Q: What does r2SCAN+rVV10 give for monoclinic BaLaAgTe3 (P21/m, #11)?
A: The calculated minimum vertical gap between the valence and conduction bands is 1.06 eV and the calculated band-gap energy (incl. SOC) is 0.91 eV.

Task: estimate the DFT-HSE06 result for cubic RbCl (Pm-3m, #221).
Answer: calculated minimum vertical gap between the valence and conduction bands 6.59 eV and calculated band-gap energy (incl. SOC) 6.50 eV
In the lab, RbCl (NaCl type, Fm-3m) shows a band gap of 8.2 eV. In the lab, RbCl (rocksalt, Fm-3m) shows a band gap of 8.2 eV (80 K, direct, Γ15(3/2)-Γ1 interband threshold, optical absorption).

Task: estimate the DFT-HSE06 result for triclinic NH4ZnBr3 (P1, #1).
Answer: calculated minimum vertical gap between the valence and conduction bands 4.71 eV and calculated band-gap energy (incl. SOC) 4.64 eV

Task: estimate the DFT-HSE06 result for trigonal Tl3Bi(PO4)2 (P-3m1, #164).
Answer: calculated minimum vertical gap between the valence and conduction bands 4.68 eV, calculated band-gap energy (incl. SOC) 4.18 eV and calculated minimum direct band gap with spin-orbit coupling 4.32 eV

Q: What does r2SCAN+U give for monoclinic ZnCoSi2O6 (C2/c, #15)?
A: The calculated minimum vertical gap between the valence and conduction bands is 3.72 eV.

Q: What does r2SCAN+rVV10 give for rhombohedral CsK2Au3Bi2 (R-3m, #166)?
A: The calculated minimum vertical gap between the valence and conduction bands is 1.13 eV and the calculated band-gap energy (incl. SOC) is 0.72 eV.

Task: estimate the DFT-r2SCAN result for Pb4InSb3O13 (R3m).
Answer: calculated minimum vertical gap between the valence and conduction bands 1.99 eV and calculated band-gap energy (incl. SOC) 1.64 eV

Task: estimate the DFT-HSE06 result for trigonal Cs3CaCd2F9 (P-3m1, #164).
Answer: calculated minimum vertical gap between the valence and conduction bands 6.58 eV and calculated band-gap energy (incl. SOC) 6.57 eV

Task: estimate the DFT-HSE06 result for RbMnScSe3 (Cmcm).
Answer: calculated minimum vertical gap between the valence and conduction bands 2.56 eV

Q: What does DFT-r2SCAN give for BaCa2(PO4)2 (R-3)?
A: The calculated minimum vertical gap between the valence and conduction bands is 6.46 eV.

Task: estimate the GW (G0W0 from r2SCAN) result for trigonal Er2O2Se (P-3m1, #164) (remark: 4f levels left out).
Answer: calculated minimum vertical gap between the valence and conduction bands 3.86 eV, quasiparticle renormalization factor Z at the VBM 0.81 and renormalisation factor Z at the conduction-band minimum 0.84

Task: estimate the DFT-r2SCAN result for monoclinic K2MgHfS4 (P2/m, #10).
Answer: calculated minimum vertical gap between the valence and conduction bands 1.77 eV and calculated band-gap energy (incl. SOC) 1.74 eV

Q: What does DFT-HSE06 give for monoclinic Gd5As2O10Br (C2/m, #12)?
A: The calculated minimum vertical gap between the valence and conduction bands is 4.30 eV.

Task: estimate the DFT-r2SCAN result for tetragonal Na2RuF6 (P42/mnm, #136).
Answer: calculated minimum vertical gap between the valence and conduction bands 0.77 eV

Q: What does DFT-HSE06 give for monoclinic SrSbO2F (P21/m, #11)?
A: The calculated minimum vertical gap between the valence and conduction bands is 4.15 eV, the calculated band-gap energy (incl. SOC) is 3.95 eV and the calculated minimum direct band gap with spin-orbit coupling is 4.14 eV.

Q: What does r2SCAN+U give for rhombohedral Tl2CaCoF6 (R-3m, #166)?
A: The calculated minimum vertical gap between the valence and conduction bands is 3.52 eV and the calculated band-gap energy (incl. SOC) is 3.29 eV.